Simulation summary

Q: What does r2SCAN on r2SCAN+rVV10 geometries give for an S atom (bonded to 4 Mo of the surface) of reacted SF4 (split into S (on Mo) and 4 × F (on Mo)) on clean Mo(110) surface (adsorbed at an areal density of 0.89/nm²) (remark: other products may be lower)?
A: The S Bader charge (ground state) is -0.85 e, the S Bader charge (core-hole state, incl. hole charge) is -0.64 e and the ΔN_Bader of the adsorbate (core-hole state minus ground state, overestimates charge transfer) is 0.81.

Task: estimate the DFT (r2SCAN) result for a nearest-neighbor H_{i}–S_{As} pair in zinc blende gallium monoarsenide (F-43m) (charge 0, atom: S with 3 Ga at 2.39 Å, part of the defect).
Answer: net Bader charge on S in the ground state -0.85 e

Q: What does DFT (r2SCAN) give for P_{S} in cubic zinc monosulfide (in the q = +3 charge state)?
A: The net Bader charge of one sulfur atom located 4.4 Å from the centre of the defect is -0.92 e, the net Bader charge of one sulfur atom located 4.5 Å from the centre of the defect is -0.92 e and the net Bader charge of one zinc atom located 5.7 Å from the centre of the defect is 0.92 e.

Q: What does r2SCAN on r2SCAN+rVV10 geometries give for an S atom (bonded to 4 F, and to 2 Si of the surface) of intact adsorbed SF4 on bare Pnma-NiSi(010) (shortest cell edge along b) (adsorbed at an areal density of 0.89/nm²) (remark: the thin slab distorts; the surface is metastable, as it has a lower form; at best metastable, as a reacted form is lower)?
A: The S Bader charge (ground state) is 1.65 e, the S Bader charge (core-hole state, incl. hole charge) is 1.14 e and the ΔN_Bader of the adsorbate (core-hole state minus ground state, overestimates charge transfer) is 0.85.

Q: What does r2SCAN on r2SCAN+rVV10 geometries give for an S atom (in F3S, which has no bond to the surface; bonded to 3 F) of reacted SF6 (split into F3S (with no bond to the surface), 2 × F (on In) and F (on P)) on clean InP(110) slab (adsorbed at an areal density of 0.68/nm²) (remark: other products may be lower; less sure, as electrons probably drifted into a level that the hole pulls down; a charge-transfer final state, so the main line may lie higher)?
A: The S Bader charge (core-hole state, incl. hole charge) is 2.08 e and the ΔN_Bader of the adsorbate (core-hole state minus ground state, overestimates charge transfer) is 0.61.

Q: What does r2SCAN on r2SCAN+rVV10 geometries give for an S atom (in F3S; bonded to 3 F, and to O of the surface) of reacted SF4 (split into F3S (on O) and F (on Al)) on bare α-Al2O3(0001) (coverage 0.73 per nm²) (remark: other products may be lower)?
A: The S Bader charge (ground state) is 2.59 e.